Computed values

compound, space group, system, functional, closest separation of the In atom pair [Å]
Mg16In2Al3Sn3, #1, dopants far apart, DFT (PBE), 5.106